Compound & Space group & System & Method & Remark & Substitution energy E$_{sub}$ [eV] \\
\hline
GaInNb$_2$Pd$_4$ & Pmmm & Zn dopant on a Pd site, 1/16 substitution & r²SCAN & - & 0.9 \\
AuCuIn2Te4 & I-42m & Hg substituting for Au, 1 in 5 & MACE-MPA-0 (machine-learned potential) & - & 0.2 \\
Au$_7$Zn & Fm$\bar{3}$m & Hg dopant on a Zn site, 1/4 substitution & PET-MAD-S 1.6 (machine-learned potential) & - & 0.5 \\
InGa3PAs3 & P1 & Se substituting for As (next to 2 Ga and 2 In), 1 in 12 & HSE & doubtful: it includes the strain energy of another functional's geometry & 0.6 \\
GeSiTi$_2$V$_2$ & P4mm & Mo dopant on a vanadium site, 1/8 substitution & rev-vdW-DF2 & doubtful: it includes the strain energy of another functional's geometry & 0.3 \\
hexagonal GaInO$_3$ & - & Ru dopant on an In site, 1/6 substitution & GGA-PBEsol & - & 2.6 \\
O$_3$VY & Pnma & H dopant on an O site (4-fold site), 1/24 substitution & r²SCAN & - & 4.8 \\
CsCl-type ruthenium monosilicide & - & Hf dopant on a Ru site, 1/16 substitution & MACE-MPA-0 (machine-learned potential) & - & 1.5 \\